DFT results

RPBE predicts that an epitaxial two-monolayer Zn film constrained to the in-plane lattice of its Cu(100) substrate (remark: the added element's arrangement is assumed) has a work function Φ of 4.21 eV. r2SCAN+rVV10 on rescaled PBEsol geometries predicts that the (100) surface of Co (Fm-3m) (unreconstructed) (remark: not checked against measurements) has a work function Φ of 4.45 eV. In the lab, Co (fcc, Fm-3m) shows a work function of 5 eV. LDA on rescaled PBEsol geometries gives the (13 11 -1) free surface of Ir (iridium) (Fm-3m) (non-reconstructed, misoriented from the (110) plane) (remark: not checked against measurements) a work function Φ of 5.28 eV. r²SCAN predicts that the (10-10) surface plane of Zr (zirconium) (P63/mmc) (16.9 Å thick slab, relaxed (1×1) surface, cleaved between atomic layers 1.87 Å apart) (remark: r2SCAN probably overstates the clean faces' magnetism) has a work function Φ of 3.73 eV. When Zr (α, P63/mmc) is measured, the work function is 4.05 eV. r²SCAN gives the (111) surface plane of InAs (indium arsenide) (F-43m) (slab thickness 21.2 Å, surface cell 1×1, ions relaxed, plane spacing d = 2.65 Å at the cut, as-cut terminations In and As) (remark: may depend on the slab's thickness) a work function Φ (on the side cut with In outermost) of 3.95 eV and a work function Φ (on the side cut with As outermost) of 5.30 eV. RPBE on rescaled PBEsol geometries predicts that the (375) surface plane of TiN (titanium nitride) (Fm-3m) (unreconstructed, vicinal to Ti-terminated (111), lowest-energy step-edge termination (PBEsol, midway chemical potentials), least-coordinated atom Ti with 3 neighbours, 1 excess N atom per period relative to bulk and terraces) (remark: not checked against measurements) has a work function Φ of 3.71 eV. When TiN (Fm-3m) is measured, the work function is 3.74 eV (approximate value). RPBE predicts that Al(111) with 1/4 ML of substitutional Bi in the topmost layer (remark: the added element's arrangement is assumed) has a work function Φ of 3.92 eV. r²SCAN predicts that the (111) surface plane of AlP (aluminum phosphide) (F-43m) (slab thickness 19.0 Å, surface cell 1×1, ions relaxed, plane spacing d = 2.37 Å at the cut, as-cut terminations Al and P) (remark: may depend on the slab's thickness) has a work function Φ (on the side cut with Al outermost) of 3.96 eV and a work function Φ (on the side cut with P outermost) of 5.51 eV. r2SCAN+rVV10 on rescaled PBEsol geometries predicts that the (401) surface plane of Ni (nickel) (Fm-3m) (non-reconstructed, misoriented from the (100) plane) (remark: not checked against measurements) has a work function Φ of 4.72 eV. In experiments on Ni (Fm-3m), the work function is 5.2 eV (typical value).